r2SCAN on HSE06 geometries predicts that As on Si's site next to Ga on Si's site in alpha-quartz SiO2 (P3221) (charge +1, spin 1/2, about C1 symmetry, nucleus: O with 1 Si at 1.70 Å and 1 Ga at 1.94 Å, with the most spin) (remark: HSE06, which gave the structure, may spread the hole too far) has a quadrupole coupling eQVzz/h of ¹⁷O of -10.3 MHz and a net spin on the atom (in its Voronoi cell) of 0.702 electrons.